Simulation summary

When an O atom (in C10H12HfLaO3; bonded to H and Hf; accepting an H bond from O) of the adsorbed product of the step Hf-O-H* + LaCp3 → Hf-O-La(C5H5)2* + CpH (earlier: HfCl4 binds at O-H and loses Cl as HCl, then H2O replaces the grafted group's Cl with OH, releasing HCl (three times)) on SiO₂(101) (α-cristobalite, single SiOH: 4.9 nm⁻²) (surface coverage 0.61 nm⁻²) is calculated with r2SCAN on r2SCAN+rVV10 geometries (remark: the product may have lower forms), the Bader charge of O (ground state) is -1.31 e, the Bader charge of O (with the core hole, counting its charge) is -0.93 e and the adsorbate's gain of Bader electrons with the core hole (which overstates the charge transfer) is 0.15.
When an O atom (bonded to H and O, and to Hf of the surface; donating an H bond to O) of intact adsorbed H2O2 on hydroxylated monoclinic HfO₂(1̄11) surface (2.3 terminal OH/nm², 2.3 bridging OH/nm²) (surface coverage 0.76 nm⁻²) is calculated with r2SCAN on r2SCAN+rVV10 geometries (remark: less sure, as electrons probably drifted into a level that the hole pulls down), the Bader charge of O (with the core hole, counting its charge) is -0.44 e and the adsorbate's gain of Bader electrons with the core hole (which overstates the charge transfer) is 0.28.